{"compound": "ZnSr", "space_group": "Pnma, orthorhombic", "method": "r²SCAN", "calculated density [g cm⁻³]": 4.04, "cohesive energy [eV per atom]": 1.83}
{"compound": "TiVC", "space_group": "Pnma", "method": "r²SCAN", "calculated density [g cm⁻³]": 5.13, "energy relative to competing phases [meV/atom]": 78, "cohesive energy [eV per atom]": 6.28, "Fermi-level density of states [per eV per atom]": 0.57}
{"compound": "GaGd", "space_group": "Cmcm, orthorhombic", "method": "r²SCAN", "calculated density [g cm⁻³]": 7.72, "energy relative to competing phases [meV/atom]": -36, "cohesive energy [eV per atom]": 4.13, "Fermi-level density of states [per eV per atom]": 0.65}
{"compound": "Nb8CuCa7F48", "space_group": "P-1, triclinic", "method": "r²SCAN", "calculated density [g cm⁻³]": 2.91, "energy relative to competing phases [meV/atom]": 57, "cohesive energy [eV per atom]": 5.27, "Fermi-level density of states [per eV per atom]": 0.34}
{"compound": "CoZr2P", "space_group": "P21/m, monoclinic", "method": "r²SCAN", "calculated density [g cm⁻³]": 6.77, "energy relative to competing phases [meV/atom]": 12, "cohesive energy [eV per atom]": 5.83, "Fermi-level density of states [per eV per atom]": 0.67}
{"compound": "gadolinium oxyhydride", "space_group": "Pnma, orthorhombic", "method": "r²SCAN", "calculated density [g cm⁻³]": 7.33, "energy relative to competing phases [meV/atom]": -38, "cohesive energy [eV per atom]": 5.47}
{"compound": "HeTa54", "space_group": "P-4m2", "system": "no spin", "method": "r²SCAN", "calculated density [g cm⁻³]": 16.56, "cohesive energy [eV per atom]": 7.75, "Fermi-level density of states [per eV per atom]": 1.145}
{"compound": "gadolinium ruthenate", "space_group": "Fd-3m, cubic", "method": "r²SCAN", "calculated density [g cm⁻³]": 7.79, "energy relative to competing phases [meV/atom]": -14, "cohesive energy [eV per atom]": 6.08}
{"compound": "K4OsO4", "space_group": "C2/m", "method": "r²SCAN", "calculated density [g cm⁻³]": 3.99, "energy relative to competing phases [meV/atom]": 11, "cohesive energy [eV per atom]": 4.01}
{"compound": "CuBaBr3", "space_group": "Pnma, orthorhombic", "method": "r2SCAN+rVV10", "calculated density [g cm⁻³]": 5.09, "energy relative to competing phases [meV/atom]": 74, "cohesive energy [eV per atom]": 3.76}
{"compound": "Sn3Ca", "space_group": "Pm-3m, cubic", "measured": "density 6.01 g/cm³ (273 K)", "method": "r²SCAN", "calculated density [g cm⁻³]": 6.18, "energy relative to competing phases [meV/atom]": 53, "cohesive energy [eV per atom]": 3.32, "Fermi-level density of states [per eV per atom]": 0.24}
{"compound": "InGeO3", "space_group": "P-31m, trigonal", "method": "r²SCAN", "calculated density [g cm⁻³]": 5.35, "energy relative to competing phases [meV/atom]": 84, "cohesive energy [eV per atom]": 4.60}
{"compound": "alpha-TiNBr", "space_group": "Pmmn", "method": "r2SCAN+D4", "calculated density [g cm⁻³]": 4.25, "energy relative to competing phases [meV/atom]": -40}
{"compound": "Bi5InZn2", "space_group": "Cm, monoclinic", "method": "r2SCAN+rVV10", "calculated density [g cm⁻³]": 9.34, "cohesive energy [eV per atom]": 2.24, "Fermi-level density of states [per eV per atom]": 0.38}
{"compound": "perovskite bismuth indate", "space_group": "Pna21, orthorhombic", "method": "r2SCAN+rVV10", "calculated density [g cm⁻³]": 8.85, "energy relative to competing phases [meV/atom]": 20, "cohesive energy [eV per atom]": 4.33}
{"compound": "W3Ta5", "space_group": "Pmmm, orthorhombic", "system": "no spin", "method": "r²SCAN", "calculated density [g cm⁻³]": 17.68, "cohesive energy [eV per atom]": 8.03, "Fermi-level density of states [per eV per atom]": 0.854}
{"compound": "Al5Ti2Hf", "space_group": "I4/mmm, tetragonal", "method": "r²SCAN", "calculated density [g cm⁻³]": 5.17, "energy relative to competing phases [meV/atom]": 15, "cohesive energy [eV per atom]": 4.68, "Fermi-level density of states [per eV per atom]": 0.53}
{"compound": "bismuth triazide", "space_group": "P-1, triclinic", "method": "r2SCAN+D4", "calculated density [g cm⁻³]": 4.06, "energy relative to competing phases [meV/atom]": 576}
{"compound": "AlFe6Si", "space_group": "P4/mmm, tetragonal", "method": "r²SCAN", "calculated density [g cm⁻³]": 6.90, "energy relative to competing phases [meV/atom]": 22, "cohesive energy [eV per atom]": 4.71, "Fermi-level density of states [per eV per atom]": 0.62}
{"compound": "In4AuPt2", "space_group": "R-3m, rhombohedral", "method": "r²SCAN", "calculated density [g cm⁻³]": 11.42, "energy relative to competing phases [meV/atom]": 31, "cohesive energy [eV per atom]": 3.97, "Fermi-level density of states [per eV per atom]": 0.39}
{"compound": "ThGeTe4", "space_group": "Cmc21, orthorhombic", "method": "r2SCAN+rVV10", "calculated density [g cm⁻³]": 6.69, "energy relative to competing phases [meV/atom]": 33, "cohesive energy [eV per atom]": 4.16}
{"compound": "TiCa2O4", "space_group": "I4/mmm, tetragonal", "method": "r2SCAN+rVV10", "calculated density [g cm⁻³]": 3.71, "energy relative to competing phases [meV/atom]": 43, "cohesive energy [eV per atom]": 6.36}
{"compound": "Ir5FeMg2B2", "space_group": "P4/mbm, tetragonal", "method": "r²SCAN", "calculated density [g cm⁻³]": 14.09, "energy relative to competing phases [meV/atom]": -53, "cohesive energy [eV per atom]": 6.09, "Fermi-level density of states [per eV per atom]": 0.27}
{"compound": "OsReTi2", "space_group": "Fm-3m, cubic", "method": "r2SCAN+rVV10", "calculated density [g cm⁻³]": 13.38, "energy relative to competing phases [meV/atom]": 21, "cohesive energy [eV per atom]": 7.22, "Fermi-level density of states [per eV per atom]": 0.67}